## ordered ZnSiSb0.5P0.5As [C2]
r2SCAN meta-GGA results
volume: 22 Å³ per atom